crystal & space group & case & functional & result \\
\hline
tetragonal ordered Ba0.5Sr0.5TiO3 & #123 & +1% uniaxial strain along [001], other dimensions held & PET-OMat-S (machine-learned potential) & elastic strain energy 1.082 meV atom⁻¹; σ_uniaxial (tensile > 0) 2.714 GPa \\
orthorhombic Ti2Mo2CN & #44 & +0.8% biaxial strain in the (100) plane & PET-OMat-S (machine-learned potential) & elastic strain energy 2.018 meV atom⁻¹; mean biaxial stress (tension positive) 3.226 GPa \\
SnGeSi2O8 & Immm & -2% uniaxial strain along [100] & CHGNet 0.3.0 (machine-learned potential) & elastic strain energy 4.086 meV atom⁻¹; σ_uniaxial (tensile > 0) -7.000 GPa \\
orthorhombic ordered InTe0.5S0.5 & #46 & +4.5% shear strain between [100] and [010] & optB88-vdW & elastic strain energy 2.043 meV atom⁻¹; shear stress component 0.469 GPa \\
tetragonal BaLiTeF & #129 & -2.4% biaxial strain in the (110) plane & r²SCAN & elastic strain energy 6.314 meV atom⁻¹; mean biaxial stress (tension positive) -1.644 GPa \\
SiGe5N8 & I-4 & +2% biaxial strain in the (001) plane, other dimensions held & GGA-PBE & elastic strain energy 11.30 meV atom⁻¹; mean biaxial stress (tension positive) 7.998 GPa \\
SiGe3C4 & P-43m & +2% uniaxial strain along [001], other dimensions held & SevenNet-0 (machine-learned potential) & elastic strain energy 4.010 meV atom⁻¹; σ_uniaxial (tensile > 0) 5.367 GPa \\
tetragonal ordered In1.5Ga0.5NAs & #115 & +1% biaxial strain in the (100) plane & MACE-MPA-0 (machine-learned potential) & elastic strain energy 1.167 meV atom⁻¹; mean biaxial stress (tension positive) 0.903 GPa \\